{"compound": "Cs₃PbMn₂Cl₉", "space_group": "#164", "method": "r²SCAN+U+rVV10", "electron mass (in the ab plane) [m_e]": 0.75, "electron mass (along c) [m_e]": 1.1}